amorphous In-Ga-Zn oxide (In:Ga:Zn = 3:2:1), O atom (bonded to 1 In, 2 Ga and 1 Zn; 2.80 Å from the defect) at an O vacancy holding one H (charge -1; as H on metal; the missing O was bonded to 2 In, 1 Ga and 1 Zn; nearest metals Ga at 2.1 Å, In at 2.1 Å, Zn at 2.4 Å, In at 2.5 Å and In at 3.6 Å); r2SCAN meta-GGA (remark: not checked against measurements; a learned potential made the glass; metals trap two of the electrons, and in HSE06 such forms are almost never as stable as charge +1; includes a lasting rearrangement of the glass; without the cell's charged background, about 0.2 eV higher per unit of positive charge; with the core hole its sign may differ); initial-state ΔBE(O 1s) vs. the O mean in the defect-free film: 1.21 eV; initial-state O 1s core-level binding energy shift relative to the same atom in the defect-free structure: 0.09 eV